crystal  symmetry  system  functional  result
Pa2Am4O11  C2  -  r²SCAN  net spin moment 1.41 μB per atom
tetragonal Ta5Ge3  #140  -  r²SCAN  mean Bader effective charge QB of Ta 0.75 e; mean Bader effective charge QB of Ge -1.24 e
tetragonal HfZrPdAu  #99  -  r²SCAN  λ at the reflectance dip 620 nm; reflectance at the dip 44 %
LiAuAl  P63/mmc  -  r²SCAN  resistivity × MFP, worst axis 10.4 ×10⁻¹⁶ Ω m²
tetragonal Mg5PtZn4  #123  -  r²SCAN  ε2 at 0.5 eV excluding the intraband (Drude) term 152; ε2 at 0.75 eV excluding the intraband (Drude) term 107; ε2 at 1 eV excluding the intraband (Drude) term 68; ε2 at 1.25 eV excluding the intraband (Drude) term 36; ε2 at 1.5 eV excluding the intraband (Drude) term 28; ε2 at 2 eV excluding the intraband (Drude) term 11
tetragonal CuGa2AsSe2  #119  -  HSE06  calculated smallest valence-to-conduction band separation at the same k-point 0.89 eV; calculated SOC-corrected band gap 0.81 eV; calculated min. direct gap (incl. SOC) 0.81 eV
orthorhombic Ti2RhIr5  #55  193Ir Mössbauer spectrum  r²SCAN  ⟨δ⟩ relative to Ir metal 0.82 mm/s
CuSnTeO6  C2/c  -  r²SCAN+U  maximum spin moment within an atomic sphere 0.76 Bohr magnetons; energy of the most stable non-altermagnetic spin configuration with respect to the most stable altermagnetic one -0.6 meV per magnetic atom